bare Cu(111), TiI4 adsorbed on a full inhibitor layer of butanethiol (bound by BuSH → C4H9S* + ½ H2; 6.1 per nm²), less one molecule per cell,, 1.48 nm² cell, gas at 10 Pa / transition-state theory on rev-vdW-DF2//r²SCAN+rVV10 (remark: not checked against measurements; with estimated vibrations) / log10(θ) at adsorption-desorption equilibrium for the intact molecule, 400 °C, reactions ignored: -8.7
bare W(110) surface, reaction Al(iBu)3 → C12H26Al* + H* (by C-H scission; Al(iBu)3 = triisobutylaluminium) at a full inhibitor layer of butanethiol (bound by BuSH → C4H9S* + ½ H2; 6.1 per nm²), less one molecule per cell,, supercell area 1.48 nm², p_gas = 10 Pa / transition-state theory on optB88-vdW//r²SCAN+rVV10 (remark: not checked against measurements; an unconfirmed saddle; assumes that the H is carried off; the reference layer relaxed to a lower form; with estimated vibrations) / log10 of the net rate per site in s⁻¹ at 150 °C, ignoring competing reactions: -5.3 / log10 of the net rate per site in s⁻¹ at 250 °C, ignoring competing reactions: -5.0 / log10 of the net rate per site in s⁻¹ at 350 °C, ignoring competing reactions: -4.8
amorphous HfO2 surface with an OH density of 6.7 nm⁻², reaction O-H* + MoCl5 → O-MoCl4* + HCl at a full inhibitor layer of trimethoxy(propyl)silane (bound by Si(nPr)(OMe)3 + H* → SiC5H13O2* + CH4O; 2.5 per nm²), 1.19 nm² supercell / HSE06-D3(BJ)//r²SCAN+rVV10 (remark: not checked against measurements; one patch of a glass that a learned potential made; other bonds change too) / E(separated products) − E(separated reactants): 0.93 eV
amorphous SiO2 with 4.1 OH per nm², MoCl5 adsorbed on a full inhibitor layer of benzoic acid (bound by PhCOOH + OH* → C7H5O2* + H2O; 3.4 per nm²), less one molecule per cell,, 1.45 nm² cell / transition-state theory on rev-vdW-DF2//r²SCAN+rVV10 (remark: not checked against measurements; one patch of a glass that a learned potential made; the slab has a lower form; with estimated vibrations) / E_a(molecular desorption, 400 °C) in the Arrhenius rate law: 1.14 eV / log10 of the rate coefficient for molecular desorption in s⁻¹ at 250 °C: 7.4 / log10 of the rate coefficient for molecular desorption in s⁻¹ at 400 °C: 9.9 / log10 of the rate coefficient for molecular desorption in s⁻¹ at 550 °C: 11.4
amorphous Si3N4 with 4.3 NH2 and 4.3 NH per 100 Å² of surface, reaction N-H* + Ru(EtCp)2 → N-Ru(EtCp)* + EtCpH (Ru(EtCp)2 = bis(ethylcyclopentadienyl)ruthenium) at a full inhibitor layer of pinacolborane (bound by HBpin + H* → BC6H12O2* + H2; 1.7 per nm²), 1.16 nm² supercell / HSE06-D3(BJ)//r²SCAN+rVV10 (remark: not checked against measurements; its edge-sharing tetrahedra may be unusually reactive; one patch of a glass that a learned potential made; the slab has a lower form) / transition-state level, with the zero of energy at the separated reactants: 2.05 eV / activation barrier relative to the adsorbed state: 2.83 eV / shift of the transition-state energy by the inhibitor, inhibited less uninhibited surface, each at its best site: 0.37 eV / energy of the adsorbed products relative to the separated reactants: 1.57 eV / E(separated products) − E(separated reactants): 2.67 eV
(0001)-oriented Ru with a (2×2) superstructure of hcp-bound O (one O per four surface Ru atoms), reaction MoCl5 → MoCl4* + Cl* at a full inhibitor layer of aniline (bound by aniline → C6H6N* + ½ H2; 4.0 per nm²), less one molecule per cell,, supercell area 1.76 nm², p_gas = 10 Pa / transition-state theory on optB88-vdW//r²SCAN+rVV10 (remark: not checked against measurements; the product can fall back, so it assumes a further step that takes 1 s; with estimated vibrations) / log10 of the net rate per site in s⁻¹ at 250 °C, ignoring competing reactions: -6.2 / log10 of the net rate per site in s⁻¹ at 400 °C, ignoring competing reactions: -4.6 / log10 of the net rate per site in s⁻¹ at 550 °C, ignoring competing reactions: -3.7
TiN(111) capped by 1 ML O in the next-layer N positions, with one in three O bearing H, bis(acetylacetonato)dioxomolybdenum adsorbed, 1.62 nm² supercell / RPBE//r²SCAN+rVV10 (remark: not checked against measurements; includes a rearrangement of the surface) / adsorption energy for molecular (undissociated) adsorption, negative if favorable: -0.07 eV
Si0.5Ge0.5(100)-(2×1), with one H on each dimer atom, MoO2Cl2 adsorbed, 1.22 nm² cell, gas at 10 Pa / transition-state theory on rev-vdW-DF2//r²SCAN+rVV10 (remark: not checked against measurements; one random arrangement of the alloy) / log10(θ) at adsorption-desorption equilibrium for the intact molecule, 250 °C, reactions ignored: -9.7
bare C54-TiSi2(001), reaction Ru(EtCp)(dmpd) → C14H19Ru* + H* (by C-H scission; Ru(EtCp)(dmpd) = (2,4-dimethylpentadienyl)(ethylcyclopentadienyl)ruthenium), 1.57 nm² cell / r²SCAN+rVV10 (remark: this method missed its lab check on barriers; a higher saddle may lie on the way; the slab has a lower form) / transition-state level, with the zero of energy at the separated reactants: -1.98 eV